Computed values

At the r2SCAN level, Au₄In₃Sb (Pmm2) shows a V/N of 22 Å³/atom. According to rev-vdW-DF2, NpO₂F₂ (R-3m) has a V/N of 15 Å³/atom. At the r2SCAN level, Ti₃TaMo₈ (Immm) shows a V/N of 16 Å³/atom. At the r2SCAN+D3(BJ) level, HfPtS₄ (C2/m) shows a V/N of 21 Å³/atom. At the PET-MAD-S 1.6 (machine-learned potential) level, CsKPdH₆ (F-43m) shows a V/N of 18 Å³/atom. According to r2SCAN, La₂Ni₃Pd₂Au₂ (Fmm2) has a V/N of 18 Å³/atom. At the HSE06 level, Y2OsNiSi4 (Pm) shows a V/N of 17 Å³/atom. According to HSE06, CuAgGa₂Se₄ (I-4) has a V/N of 24 Å³/atom. At the r2SCAN level, Cu2AlGaO4 (P2/m) shows a V/N of 10 Å³/atom. At the r2SCAN+rVV10 level, NaAg3ZrSe4 (P-43m) shows a V/N of 27 Å³/atom. At the r2SCAN level, Ca₃Zn₅Ru₂O₁₂ (R32) shows a V/N of 12 Å³/atom. According to PBEsol, TaAg3 (P4/mmm) has a V/N of 17 Å³/atom.